First-principles data

At the LDA level, hexagonal Mg₄IrPtAl₂ in P6̄m2 (-1% biaxial strain parallel to (0001)) shows a calculated band gap of 0.00 eV.
According to GGA-PBEsol, Ti₂GaC MAX phase in P6₃/mmc (+1.5% biaxial strain parallel to (112̄0)) has a calculated band gap of 0.00 eV.
At the vdW-DF-cx level, ZnSiS in P3m1 (on the lattice of HgSiS) shows a calculated band gap of 0.49 eV.
At the r²SCAN level, orthorhombic Co₂RhNi₂Al₅ in Amm2 (+0.5% biaxial strain parallel to (010)) shows a calculated band gap of 0.00 eV.